First-principles data

Compound  Space group  System  Functional  Result
CoCu3Sn6  P3m1  -  r2SCAN meta-GGA  cell volume per atom 20.0 Å3/atom
orthorhombic ClO₄Tl(001) slab  Pnma, #62  t_film = 11.2 Å  HSE06 hybrid DFT  surface energy per unit area 0.07 J/m²
AuGa₄Ge₃Sr₂  P4̄m2, #115  Xeᵢ×, periodic cell with 40 atoms  GGA-PBEsol  density of electronic states g(E) within roughly 0.4 eV on either side of the Fermi level 0.304 states/eV per atom
Co4Ga3Ge  P4/mmm  (110) surface, 10.0 Å film  PET-OMat-S (machine-learned potential)  surface energy per unit area 1.07 J/m²
Ag₃Mg₂Sc₂Zn  P4̄m2, #115  -  MN15-L  density of electronic states g(E) within roughly 0.4 eV on either side of the Fermi level 0.564 states/eV per atom
Ga2Al5SiP2Sb6  Cm  middle pair  r2SCAN meta-GGA  a-axis length 13.73 Å; length of lattice vector b 16.79 Å; c lattice constant 10.06 Å; minimum Si–Si separation 4.327 Å
monoclinic AlNbO₄  -  Hf_Nb, 1 out of 6  HSE06 hybrid DFT  calculated largest E_g near the Fermi energy 3.073 eV; calculated HOMO-LUMO energy gap ΔE_HL 2.143 eV; net spin magnetic moment per cell 1 μB; max. atomic spin moment m_s 0.692 μB
GeSi₅W₃  Fmm2, #42  As_Si (next to 1 Ge, 4 Si and 5 W), 1 out of 15  r2SCAN meta-GGA  a-axis length 4.584 Å; length of lattice vector b 13.75 Å; c lattice constant 7.889 Å; ⟨d⟩ from the doped site to its 10 NNs 2.666 Å; lattice volume change on a per-atom basis 0.941 %
MnNa₂O₄Sn  P2/m, #10  Al_Mn, 1 out of 4  r2SCAN meta-GGA  energy of substitution -1.45 eV
PbSSe₅Sn₅  Cm, #8  -  PET-MAD-S 1.6 (machine-learned potential)  Hill shear modulus 16.85 GPa; VRH Young's modulus 42.69 GPa; max. Γ phonon freq. (computed cell) 177.6 cm^-1; polycrystalline Poisson's ratio ν (Hill average) 0.267; polycrystalline P-wave velocity 2.951 km/s; shear sound speed (polycrystalline) 1.665 km/s
MgPd₂Zn  P4/mmm, #123  v_Mg×, 32-atom simulation cell, with respect to the elemental phases  r2SCAN meta-GGA  E_f 2.12 eV
Co₅GaMn₄  P4/mmm, #123  Si_Ga, 1 out of 4  GGA-PBEsol  density of electronic states g(E) within roughly 0.4 eV on either side of the Fermi level 0.777 states/eV per atom; spin polarisation near the Fermi level 71.63 %; net spin magnetic moment per cell 65.5 μB; max. atomic spin moment m_s 2.822 μB